DFT results

α-quartz SiO$_2$(10$\bar{1}$0) carrying 7.6 nm⁻² of vicinal silanols, Zr atom (bonded to 4 Cl, and to O of the surface) of intact adsorbed ZrCl4, at a coverage of 0.76/nm² by r²SCAN+rVV10 => shortest bond length Zr-Cl 2.33 Å, longest bond length Zr-Cl 2.41 Å, bond length Zr-O (to the surface) 2.33 Å, height above the adsorbate-free surface's top heavy atom 2.3 Å